## Ru(C2H4)Cl(CO)3* fragmentation step giving RuCl(CO)3* + C2H4* on a RuAl(110) slab with an Al/Ru mixed termination
optB88-vdW//rev-vdW-DF2 results
remark: this method puts whole depositions too far uphill; a ligand is bound by another atom than usual
ΔE_rxn (species adsorbed separately): -0.20 eV

## 4H-SiC(000-1) slab whose top-layer C atoms are each capped with a single H, etch step F2(g) → F (on a further H) + F (on the site's neighbour Si), with the surface's C-Si and C-H parted, which frees HF (the first reaction of F2 near the C-Si back bond of (*Si)3CH), 0.98 nm² cell
rev-vdW-DF2//r2SCAN+rVV10 results
remark: not checked against measurements; on the hexagonally stacked one of this polytype's two terraces; the path was followed in a higher electronic state
ΔE_rxn from isolated reactants to product: -2.81 eV

## CH3OH* → CH3* + OH* on CO/Ru(0001) (CO precoverage = 9.8 nm⁻²), 1.02 nm² cell
r2SCAN+rVV10//rev-vdW-DF2 results
remark: not checked against measurements
ΔE_rxn (species adsorbed separately): -0.50 eV

## reaction CH2CHCH* → CHCHCH* + H* on Ni-terminated δ-Ni2Si(100) (axes b < a < c) precovered with 15.3 Si per nm², 1.05 nm² cell
optB88-vdW//rev-vdW-DF2 results
remark: not checked against measurements; the surface itself rearranges
ΔE_rxn (species adsorbed separately): 0.22 eV

## amorphous In2O3, reaction In-O + H2S → In-SH + H-O of one molecule with one In-O bond, at one 2.14 Å bond picked as typical, with the attacked In bonded to 6 O, and the leaving O to 3 In at angles of 100° and 118° to the bond
PBE0-D3(BJ) on r2SCAN+rVV10 geometries results
remark: the same calculation in r2SCAN+rVV10 missed its lab check on reaction energies; a learned potential made the glass; other bonds change too; the search is unsure in glasses with a metal; the molecule falls apart with no barrier; the attacked bond doesn't fully break
energy of the product minus that of the free molecule plus the empty glass: 2.17 eV

## the reaction SiCl2F* → SiCl2* + F* on Si-terminated ZrSi2(021) (axes c < a < b)
optB88-vdW//rev-vdW-DF2 results
remark: not checked against measurements
ΔE_rxn (species adsorbed separately): -0.05 eV

## the reaction N2O* → N2* + O* on Mo(110) precovered with 2.3 (Cp) per nm², 1.75 nm² cell
RPBE//rev-vdW-DF2 results
remark: not checked against measurements; an adsorbed state may be short-lived; it may split as it lands
ΔE_rxn (species adsorbed separately): -2.69 eV

## the reaction Mo(CO)3* → Mo(CO)2* + CO* on Mo/Si-terminated tetragonal MoSi2(110)
r2SCAN+rVV10//rev-vdW-DF2 results
remark: this method puts whole depositions too far uphill
ΔE_rxn (species adsorbed separately): -0.53 eV

## OH-terminated amorphous Ta2O5 (4.7 OH/nm²), reaction O-H* + O-HfCl3* → (O)2HfCl2* + HCl (later ligand exchange; following O-H* + HfCl4 → O-HfCl3* + HCl; the grafted Hf is bonded to two O and one OH of the surface), 1.27 nm² cell
r2SCAN+rVV10 results
remark: not checked against measurements; may be largely strain; one patch of a glass that a learned potential made
reaction energy to the separated products: 1.15 eV
reaction energy, final state = products on the surface before desorption: 0.84 eV
desorption energy E_des (gaseous product): 0.31 eV

## Ge(100)(2×1)-H, one H atop each dimer atom, etch step (*Ge)GeBr3 + Br(g) → *Ge• + GeBr4(g) (Br• breaking the last Ge-Ge back bond; once the site has reacted with 2 HBr), 1.28 nm² cell
rev-vdW-DF2//r2SCAN+rVV10 results
remark: not checked against measurements; its electronic state is in doubt; without the halogen atom's spin-orbit coupling
ΔE from separated reactants to adsorbed products, prior to desorption: -1.60 eV

## Ir(C2H4)* → Ir* + C2H4* step on an IrAl(110) surface terminated by both Al and Ir and precovered with 5.9 AlCl per nm², 1.02 nm² cell
optB88-vdW//rev-vdW-DF2 results
remark: this method puts whole depositions too far uphill; an adsorbed state may be short-lived
ΔE_rxn (species adsorbed separately): 0.60 eV

## H-elimination step cyclo[CCH2CH2CHCHCHCH2CH]* → cyclo[CCH2CH2CCHCH2CHCH]* + H* on an Ir(100) slab
r2SCAN+rVV10//rev-vdW-DF2 results
remark: not checked against measurements
ΔE_rxn (species adsorbed separately): -0.55 eV

## Si(100)(2×1)-F, one F atop each dimer atom, etch step (*Ge)2(*GeF)SiF + F(g) → (*Ge)(*GeF)SiF2 + *Ge• (F• breaking the Si-Ge back bond, from the Si side; Ge in place of three of the site's Si neighbours), 1.18 nm² cell
rev-vdW-DF2//r2SCAN+rVV10 results
remark: not checked against measurements; its electronic state is in doubt
reaction energy referenced to the separated reactants: -4.08 eV

## reaction TaH2(NH3)Cp2* → TaH2(NH2)Cp2* + H* on N-terminated ε-TaN(10-11)
r2SCAN+rVV10//rev-vdW-DF2 results
remark: this method puts whole depositions too far uphill; an adsorbate's ring lies on the surface, and has nearly left its metal
ΔE_rxn (species adsorbed separately): -1.44 eV

## step in which adsorbed MoF5 and adsorbed SiH3 react to give adsorbed MoF4 and adsorbed SiH3F on Si-terminated Mo5Si3(110)
rev-vdW-DF2 results
remark: this method puts whole depositions too far uphill
ΔE_rxn (species adsorbed separately): -0.04 eV

## (110)-oriented InAs with a clean surface, etch step (*As)2(*AsH)InF → the surface without it + InF(g) (InF leaving; once the site has reacted with 1 HF), 1.57 nm² cell
HSE06-D3(BJ)//r2SCAN+rVV10 results
remark: not checked against measurements
reaction energy to the separated products: 2.70 eV
desorption energy of the product molecule: 1.10 eV